DFT results

Q: What does r2SCAN on r2SCAN+rVV10 geometries give for a surface N atom (bonded to 5 Ti, and to Ta of the adsorbate; 0.1 Å above the adsorbate-free surface's top heavy atom) beside the adsorbed product of the step Ta(NtBu)(NEt2)3 → Ta(NtBu)(NEt2)2* + NEt2* on clean TiN(100) surface (coverage 0.86 per nm²) (remark: the product may have lower forms)?
A: The Bader charge of N (ground state) is -1.86 e and the Bader charge of N (with the core hole, counting its charge) is -1.54 e.

Q: What does r2SCAN give for an O atom (bonded to 3 In; 3.39 Å from the defect) at an O vacancy holding one H (charge +1; as H on metal; the missing O was bonded to 2 Ga; nearest metals Ga at 1.8 Å, Ga at 2.0 Å, Ga at 2.7 Å, In at 3.3 Å and In at 3.6 Å) in amorphous indium-gallium oxide (1:2 In:Ga) (remark: not checked against measurements; a learned potential made the glass; without the cell's charged background, about 0.2 eV higher per unit of positive charge; with the core hole its sign may differ)?
A: The initial-state O 1s binding-energy shift (relative to its element's mean in the defect-free film) is -0.36 eV and the initial-state O 1s binding-energy shift (relative to the same atom without the defect) is 0.07 eV.

Task: estimate the r2SCAN+rVV10 with HSE06 band edges result for an interstitial palladium atom in triclinic ordered GeSe0.25S0.75 (P-1, #2) (an ordered alloy) (remark: a lower state may be missing; a charge may not be stable; such peaks were too low in GaN).
Answer: emission peak if radiative (electron capture at charge +1) 0.96 eV

Task: estimate the r2SCAN result for oxygen replacing nitrogen complexed with an interstitial fluorine atom in hexagonal gallium nitride (charge 0, Cs symmetry, local vibrational mode: the 2nd highest of 5, mostly of atoms other than the defect's O and F) (remark: may lie within the host's longitudinal optical band).
Answer: harmonic wavenumber 766 cm-1 and harmonic wavenumber (72-site cell, one k-point) 769 cm-1

Q: What does r2SCAN with semicore states give for an O atom (bonded to 3 In at 2.04 to 2.09 Å) in amorphous indium-gallium oxide (2:1 In:Ga) (defect-free, quenched sample 8) (remark: such values missed their lab check; a learned potential made the glass)?
A: The quadrupole coupling C_Q of ¹⁷O is 5.25 MHz.

Task: estimate the r2SCAN ΔSCF on r2SCAN+rVV10 geometries result for a surface Hf atom (bonded to 6 O, and to F of the adsorbate; 1.6 Å below the adsorbate-free surface's top heavy atom) beside intact adsorbed SiF2 on surface-hydroxylated m-HfO2(-111) (2.3 OH_t and 2.3 OH_br per nm²) (coverage 0.76 per nm²) (remark: its lab check passed, but had no case like this; less sure for a transition metal in a compound).
Answer: core-level Hf 4f7/2 binding-energy shift (relative to the substrate's own line) 0.41 eV, initial-state part of the Hf 4f7/2 shift (relative to the substrate's own line) 0.30 eV and final-state (screening) part of the Hf 4f7/2 shift (relative to the substrate's own line) 0.11 eV

Task: estimate the LDA on r2SCAN+rVV10 geometries result for a SrO-terminated SrMoO3(001) top electrode / P4mm PbTiO3(001) / SrO-terminated SrRuO3(001) bottom electrode stack in short circuit (17 cation planes thick, ending in TiO2, cubic perovskite SrRuO3 and cubic perovskite SrMoO3 strained to fit the film, abrupt single-domain model, polarized away from the top interface, reached by spontaneous reversal from the opposite polarity) (remark: not checked against measurements; carriers spilled into the film in r2SCAN+rVV10, so barriers and fields reflect a pinned band edge, not the interface).
Answer: out-of-plane electric field in the film (negative if it opposes the polarization) -2.6 MV/cm

Q: What does r2SCAN give for the (111) surface plane of cubic BeCu (Pm-3m, #221) (15.4 Å slab, relaxed in the 1×1 cell, cut between atomic planes 0.77 Å apart, with Cu outermost on one side and Be on the other)?
A: The work function (on the side cut with Cu outermost) is 4.19 eV and the work function (on the side cut with Be outermost) is 4.32 eV.

Task: estimate the r2SCAN with HSE06 band edges result for rhenium replacing lead in tetragonal lead titanate (remark: spin-orbit coupling matters here, and is left out; less sure for a partly filled d or f shell; the host's gap is unsure).
Answer: transition level above valence band (+4/+3) 1.42 eV, transition level below conduction band (+4/+3) 1.64 eV, transition level above valence band (+3/+2) 1.74 eV, transition level below conduction band (+3/+2) 1.32 eV, transition level above valence band (-1/-3) 2.51 eV and transition level below conduction band (-1/-3) 0.54 eV

Task: estimate the r2SCAN result for H interstitial in amorphous In-Sn-Zn-O (In:Sn:Zn = 4:1:1) (150-atom sample no. 2) (remark: a learned potential made the glass; not checked against measurements; the RPA puts such levels lower in energy).
Answer: transition level below conduction band (+1/-1, between each charge's most stable site, counting only the hydride at -1) -1.39 eV

Task: estimate the PBEsol result for Sn randomly substituted for W in cubic W (tungsten) (Im-3m, #229) (6.0 per 100 lattice sites).
Answer: root-mean-square displacement of the atoms from their lattice sites 0.05 Å and largest principal strain against the perfect crystal at equal volume (in any cell, uncertain by up to 2 points) 0.1 %

Q: What does HSE06 (relaxed in HSE06) give for interstitial H in amorphous In-Sn-Zn oxide (In:Sn:Zn = 1:1:1) (150-atom sample no. 1, Fermi level at the conduction band minimum, against ½H2) (remark: a learned potential made the glass; the activation energy is too high, to judge by measurements on In-Ga-Zn oxides)?
A: The lowest formation energy plus long-range migration barrier (charge +1) is 0.00 eV.

Q: What does RPBE//r2SCAN+rVV10 give for the ligand transfer F* + SiCl3(CH3) → Cl* + SiFCl2(CH3), which hands Cl to a top Li atom (originally bonded to 5 F) on (100) facet of LiF (1.18 nm² cell) (remark: not checked against measurements; the product has a lower form)?
A: The reaction energy (from the separated reactants to the separated products) is 1.07 eV and the desorption energy of the gaseous product is -0.02 eV.

Q: What does HSE06 give for an In-vacancy defect close to the Al2O3-on-In0.5Ga0.5As(001) interface (In0.5Ga0.5As termination: As) (8.4 Å into the In0.5Ga0.5As from interface 2, the lower As-terminated (001) face of In0.5Ga0.5As against Al2O3, at a site bonded to 4 As) (remark: one site in one model; the defect moves or rebonds away from this site; not converged with the cell's size; a broken-symmetry spin state; this method missed its lab check)?
A: The effective correlation energy U (charge 0) is -0.56 eV.

Q: What does r2SCAN give for Sn on C's site next to interstitial C in C (Fd-3m) (charge -1, Cs symmetry, local vibrational mode: the highest of 5 found about its light atoms, mainly a stretch of C-C) (remark: the defect has a further local mode, which wasn't calculated)?
A: The isotope shift of the harmonic wavenumber (¹³C in place of ¹²C at the defect's C) is -37.8 cm-1 and the isotope shift of the harmonic wavenumber (¹³C in place of ¹²C at a C 1.32 Å from the defect's C) is -28.3 cm-1.

Q: What does r2SCAN give for an interstitial cobalt atom in ordered Hf0.5Zr0.5O2 (P-1, #2) (an ordered alloy) (remark: this charge state isn't settled)?
A: The Bader charge of the Co atom (defect charge +1) is 0.80 e.

Task: estimate the DD-PBE0 on r2SCAN+rVV10 geometries result for perovskite (BaZrO3)_8 containing 1 substitutional C at Zr positions (stress-free, space group R3m) (remark: not checked against measurements; its symmetry isn't settled).
Answer: calculated band gap 5.36 eV

Q: What does LAK on r2SCAN geometries give for a Zn atom (with a share of the trapped electrons; neighbours O at 1.96, 1.97 and 2.18 Å; nearest metal Zn at 2.51 Å; 1.55 Å from the defect) at an O vacancy with one H 2.1 Å away (charge -1; as H on metal; the missing O was bonded to 1 In and 3 Zn; the metals nearest to the vacant site are Zn at 1.6 Å, Zn at 1.9 Å, In at 2.0 Å, Zn at 2.7 Å and Zn at 3.3 Å) in a-In–Ga–Zn–O with cation ratio In:Ga:Zn = 3:1:1 (remark: such values missed their lab check; a learned potential made the glass; it may ionize in a larger cell; metals trap two of the electrons, and in HSE06 such forms are almost never as stable as charge +1)?
A: The quadrupole coupling C_Q of ⁶⁷Zn is 20.2 MHz and the field-gradient asymmetry η is 0.16.

Q: What does r2SCAN+rVV10 give for the reaction GeH3C4H9(g) → GeH2C4H9* + H* (dissociative adsorption) at the two atoms of one dimer (bare Ge and bare Ge) on clean (001) surface of germanium with 2×1 periodicity (2.56 nm² cell)?
A: The Ge-Ge distance at the transition state (a bond that the reaction forms) is 2.92 Å, the H-Ge distance at the transition state (a bond that the reaction forms) is 1.67 Å, the Ge-H distance at the transition state (a bond that the reaction breaks) is 1.86 Å and the lower bound on the transition state's imaginary frequency is 207 cm-1.

Task: estimate the HSE06 result for Y on Al's site next to Y on Al's site in wurtzite AlN (P63mc) (charge -1, spin 1/2, about Cs symmetry, nucleus: N with 3 Al at 1.82 to 1.86 Å and 1 Y at 2.17 Å, 2.17 Å from the atom with the most spin, mean of 2 alike).
Answer: isotropic ¹⁴N hyperfine coupling a 13.3 MHz, axial ¹⁴N hyperfine coupling b (A∥ = a + 2b) 0.99 MHz, quadrupole coupling eQVzz/h of ¹⁴N -1.31 MHz, field-gradient asymmetry η 0.26, net spin on the atom (in its Voronoi cell) 0.035 electrons and net s spin on the atom (in its PAW sphere) 0.004 electrons

Q: What does r2SCAN-D4//ωB97X-D3(BJ) give for the gas-phase abstraction reaction of SnCl4 with SiCl3 to give SnCl3 and SiCl4?
A: The reaction enthalpy at 298 K is -108.2 kJ/mol.

Task: estimate the r2SCAN+rVV10 result for the reaction Co(hfac)* + Cl* → CoCl(hfac)(g) at the added Co atom (originally bonded to 4 Cl) on CoCl2(10-14) with an extra CoCl2 formula unit (1.49 nm² cell) (remark: not checked against measurements).
Answer: desorption energy of the etch product 1.76 eV

Q: What does DD-PBE0 on r2SCAN geometries give for an added Ir atom in a-LaAlO3 (charge +2, Fermi level at mid-gap, mean over cells' lowest sites) (remark: not checked against measurements; a learned potential made the glass)?
A: The solution energy (against a free Ir atom) is -3.79 eV.

Q: What does r2SCAN+rVV10 give for the etch reaction MgO(s) + 2 HCl(g) + 2 NMe3(g) → MgCl2(NMe3)2(g) + H2O(g) of bulk MgO (Fm-3m)?
A: The overall reaction energy per atom removed is -1.17 eV.

Task: estimate the LAK on r2SCAN geometries result for an In atom (bonded to 6 O at 2.10 to 2.33 Å) in amorphous indium-gallium oxide (3:1 In:Ga) (defect-free, quenched sample 7) (remark: such values missed their lab check, which had only other elements; a learned potential made the glass).
Answer: quadrupole coupling C_Q of ¹¹⁵In 230 MHz

Q: What does r2SCAN+rVV10 give for a surface In atom (bonded to 5 O; 1.4 Å below the adsorbate-free surface's top heavy atom) beside the adsorbed product of the step O-InMe2* + O3 → O-InMe(CH2-OOOH)* (earlier: InMe3 binds at O-H and loses Me as CH4) on hydroxylated bixbyite In2O3(111), with 3.4 bridging OH per nm² (coverage 0.56 per nm²) (remark: the product may have lower forms)?
A: The shortest bond length In-O is 2.10 Å and the longest bond length In-O is 2.27 Å.

Task: estimate the optB88-vdW on rev-vdW-DF2 geometries result for an ordered monolayer of the carboxylic acid C11H5F17O2 (R-COOH → RCOO* + ½ H2, R = 1H,1H,2H,2H-perfluorodecyl) on (111) face of bare palladium (remark: not checked against measurements; r2SCAN+rVV10's magnetism here may be an artefact; a small difference, which magnifies errors).
Answer: reaction energy per added molecule (on going from 3.05 to 3.81 per nm², negative if favourable) -1.3 eV

Q: What does HSE06-D3(BJ)//r2SCAN+rVV10 give for the reaction OH* + EtOH → OEt* + H2O (surface group's replacement) on α-cristobalite SiO2(101) at a hydroxyl coverage of 4.9 nm⁻² (one OH per silanol Si) (1.63 nm² cell) (remark: not checked against measurements)?
A: The adsorption energy before reaction (negative if bound) is -0.84 eV, the reaction energy (from the separated reactants to the separated products) is -0.06 eV, the reaction energy (from the separated reactants to the separated products, at the best site found) is -0.16 eV, the reaction energy (from the separated reactants to the adsorbed products, before desorption) is -0.81 eV and the desorption energy of the gaseous product is 0.75 eV.

Q: What does PBE0-D3(BJ)/SMD//B3LYP-D4 give for the H3PO4-facilitated reaction of water with Si(SiH3)2F-SiH3 (a silicon cluster model) that breaks the Si–Si bond in aqueous solution (3 further explicit waters, etchant at 1 mol/L, associative path) (remark: this method missed its lab check; the change with temperature is unreliable)?
A: The log10 of the Eyring rate per bond in s⁻¹ (80 °C, 1 mol/L of etchant) is -5.3 and the log10 of the Eyring rate per bond in s⁻¹ (160 °C, 1 mol/L of etchant) is -3.8.

Q: What does r2SCAN molecular dynamics give for a primary Si recoil in Si2N2O (disilicon dinitride oxide) (sinoite structure, axes c < b < a, bonded to 3 N and 1 O, 200-atom cell at 0 K, kicked along [-0.32 1 -0.84], 36° from pointing at a bonded neighbour, on a line that passes 1.0 Å from the O atom 3.6 Å ahead, one trajectory after a recoil of 61.6 eV)?
A: The distance of the struck atom from its site (at 3.29 fs) is 0.66 Å, the distance of the struck atom from its site (at 4.99 fs) is 0.96 Å, the distance of the struck atom from its site (at 7.5 fs) is 1.37 Å, the distance of the struck atom from its site (at 10.95 fs) is 1.89 Å, the distance of the struck atom from its site (at 16.13 fs) is 2.62 Å and the distance of the struck atom from its site (at 25.22 fs) is 3.48 Å.

Task: estimate the rev-vdW-DF2 on r2SCAN+rVV10 geometries result for the reaction Ge-S + NH3 → Ge-NH2 + H-S of one molecule with one Ge-S bond in amorphous GeS2 (at one 2.15 Å bond picked for a low transition state, with the attacked Ge bonded to 3 S, and the leaving S to 2 Ge at an angle of 105° to the bond) (remark: not checked against measurements; a learned potential made the glass).
Answer: energy of the molecule beside the bond before it reacts (relative to the free gas and the empty glass) -1.73 eV

Q: What does DD-PBE0 on HSE06 geometries give for La on Zr's site next to La on Zr's site in monoclinic ZrO2 (P21/c) (charge -1, spin 1/2, about C1 symmetry, nucleus: La with 7 O at 2.25 to 2.44 Å, part of the defect, 4.38 Å from the atom with the most spin) (remark: this charge is never the stable one; the isotropic part lacks core polarization)?
A: The isotropic ¹³⁹La hyperfine coupling a is 9.69 MHz and the axial ¹³⁹La hyperfine coupling b (A∥ = a + 2b) is 3.48 MHz.